HSE06 hybrid DFT run on AlC2Hf4Se [P-6m2], (11-20)-oriented surface, 5.0 Å film finished: WF = 3.59 eV
GGA-PBEsol run on pseudo-hollandite Cr5Se8Tl, neutral Se-site vacancy (VSe) (site 4 of 4), 28-atom cell (remark: doubtful: it relaxed to a cell whose proportions differ from the given one's by over 8%) finished: total magnetic moment per cell = 32 Bohr magnetons, maximum atom-resolved spin moment = 3.272 Bohr magnetons